DFT results

DFT (PBE) predicts that Mn2AuAl in Pmmm has a density of electronic states g(E) within roughly 0.2 eV on either side of the Fermi level of 0.739 states/eV per atom, a ⟨v$_F$⟩ of 3.223 10⁵ m/s, a spin polarisation near the Fermi level of -50.93 % and a maximum local spin moment of 3.292 Bohr magnetons. DFT (PBEsol) predicts that TaMnB$_2$ in Amm2, no. 38 ((010) biaxial strain, ε = +0.75%) has a density of electronic states g(E) within roughly 0.2 eV on either side of the Fermi level of 0.530 states/eV per atom, a ⟨v$_F$⟩ of 3.048 10⁵ m/s, a spin polarisation near the Fermi level of 34.91 %, a maximum local spin moment of 1.735 Bohr magnetons, an energy relative to the unstrained structure of 1.544 meV atom⁻¹ and a half-trace of the in-plane stress tensor (compression negative) of 3.713 GPa. DFT-LDA predicts that PbSi$_2$ in P3m1, no. 156 has a density of electronic states g(E) within roughly 0.2 eV on either side of the Fermi level of 0.110 states/eV per atom. DFT-LDA gives Ge$_3$S$_4$Se$_2$ in P-3m1, no. 164 a density of electronic states g(E) within roughly 0.2 eV on either side of the Fermi level of 0.156 states/eV per atom.